Calculated properties

## cubic Ag2HfSO6 (Fm-3m)
r2SCANh results
computed direct band gap: 4.006 eV

## fcc Ar, P = 3 GPa
r2SCAN+D3(BJ) results
computed direct band gap: 10.06 eV
experiment: Ar (solid, Fm-3m) at ambient pressure: band gap = 14.16 eV (4.2 K, exciton absorption series limit)

## CdTe, +4.5% shear, axes [001] and [110]
HSE06 results
computed direct band gap: 1.380 eV
elastic strain energy: 4.586 meV atom⁻¹
shear stress σs: 0.922 GPa
experiment: unstrained CdTe (F-43m): band gap = 1.47 eV (direct)

## trigonal ordered MoS0.5Se1.5 (P3m1), -3% isotropic strain within the (0001) plane
r2SCAN+D3(BJ) results
computed direct band gap: 1.579 eV

## orthorhombic RbCuZnS2 (Cmme)
DD-r2SCANH results
computed direct band gap: 3.844 eV

## Sc2SnGeSb2Te8 (Pm)
HSE06 results
computed direct band gap: 0.772 eV

## C2I4O2Pt2 (C2/c), -0.8% biaxial strain in the (010) plane
HSE06+D3(BJ) results
computed direct band gap: 2.649 eV
hole conductivity effective mass (directional harmonic mean): 1.756 m_0

## trigonal Hf4SnS9Se (P3m1), P = 2 GPa
HSE06+D3 results
computed direct band gap: 2.187 eV
hole conductivity effective mass (directional harmonic mean): 0.316 m_0